Q: What does r2SCAN meta-GGA give for a dilute O solute in Al5Mo7N14 [C2221]?
A: The volume change per O atom substituting for N is 1.5 Å^3.